formula, case, theory, remark, "initial-state Hf 4f core-level binding-energy shift relative to the perfect crystal, averaged over 2 atoms 2.5 Å from the defect center [eV]", Hf 4f EB(defective) − EB(pristine) in the initial-state picture for an atom 2.7 Å from the defect centre [eV], Hf 4f EB(defective) − EB(pristine) in the initial-state picture for an atom 3.1 Å from the defect centre [eV], Hf 4f EB(defective) − EB(pristine) in the initial-state picture for an atom 3.3 Å from the defect centre [eV], Hf 4f EB(defective) − EB(pristine) in the initial-state picture for an atom 3.4 Å from the defect centre [eV]
m-hafnium oxide, "Br on the O site, net charge +1, at the O lattice position having 3 Hf atoms 2.04 to 2.14 Å away", DFT-r2SCAN, "such values missed their lab check, which had only other elements; the frozen core may make Hf's shifts 10 to 20% too large", 0.32, 0.49, 0.24, 0.27, 0.34